ωB97M-V//PBE0-D3(BJ) run on gas-phase reaction W(NtBu)2(OMe)2 → W(NtBu)2(OMe) + OMe (remark: not checked against measurements) finished: bond dissociation energy at 298 K (as an enthalpy) = 408.8 kJ/mol, Gibbs free energy of reaction at 298 K and 1 bar = 353 kJ/mol, Gibbs free energy of reaction at 500 K and 1 bar = 312 kJ/mol, Gibbs free energy of reaction at 700 K and 1 bar = 272 kJ/mol
PBE0-D3(BJ) run on gas-phase reaction Fe(iPr-amd)3 → Fe(iPr-amd)2 + iPr-amd, iPr-amd: N,N'-diisopropylacetamidinato (remark: not checked against measurements; a ground state's spin is unsure) finished: bond dissociation energy at 298 K (as an enthalpy) = 172.3 kJ/mol, ΔrS(298 K, 1 bar) = 257 J/(mol K)
PBE0-D3(BJ) run on the gas-phase reaction YCp2(NHMe) → YCp2 + NHMe (remark: not checked against measurements) finished: bond dissociation energy at 298 K (as an enthalpy) = 371.3 kJ/mol, ΔrS(298 K, 1 bar) = 184 J/(mol K)
r2SCAN-D4//PBE0-D3(BJ) run on gas-phase reaction Mg(OEt)2 → Mg(OEt) + OEt (remark: not checked against measurements) finished: bond dissociation energy at 298 K (as an enthalpy) = 361.6 kJ/mol
ωB97M-V//PBE0-D3(BJ) run on gas-phase reaction BCl2Br → BClBr + Cl (remark: not checked against measurements) finished: bond dissociation energy at 298 K (as an enthalpy) = 501.1 kJ/mol, Gibbs free energy of reaction at 298 K and 1 bar = 459 kJ/mol, Gibbs free energy of reaction at 500 K and 1 bar = 430 kJ/mol, Gibbs free energy of reaction at 700 K and 1 bar = 401 kJ/mol
ωB97M(2)//PBE0-D3(BJ) run on gas-phase reaction Mo(CO)5(NCMe) → Mo(CO)4(NCMe) + CO, NCMe: acetonitrile (remark: this method missed its lab check) finished: bond dissociation energy at 298 K (as an enthalpy) = 155.0 kJ/mol
r2SCAN-D4//PBE0-D3(BJ) run on gas-phase reaction Ni(dmap)2 → Ni(dmap) + dmap, dmap: 1-dimethylamino-2-propoxo (remark: not checked against measurements; a ground state's spin is unsure) finished: bond dissociation energy at 298 K (as an enthalpy) = 432.1 kJ/mol
ωB97M(2)//PBE0-D3(BJ) run on gas-phase reaction TiH → Ti + H (remark: not checked against measurements; a ground state's spin is unsure) finished: bond dissociation energy at 298 K (as an enthalpy) = 214.8 kJ/mol
CCSD(T)//PBE0-D3(BJ) run on the gas-phase reaction LaCp3(C2H4) → LaCp3 + C2H4 (remark: not checked against measurements) finished: bond dissociation energy at 298 K (as an enthalpy) = 35.9 kJ/mol
PBE0-D3(BJ) run on gas-phase reaction SnF4(NHMe2) → SnF4 + HNMe2 (remark: not checked against measurements) finished: bond dissociation energy at 298 K (as an enthalpy) = 134.5 kJ/mol, ΔrS(298 K, 1 bar) = 161 J/(mol K)
ωB97M(2)//PBE0-D3(BJ) run on gas-phase reaction RhCl(PF3)2 → Rh(PF3)2 + Cl (remark: not checked against measurements) finished: bond dissociation energy at 298 K (as an enthalpy) = 370.0 kJ/mol
r2SCAN-D4//PBE0-D3(BJ) run on the gas-phase reaction PbCl2 → PbCl + Cl (remark: spin-orbit coupling is treated only roughly) finished: bond dissociation energy at 298 K (as an enthalpy) = 332.9 kJ/mol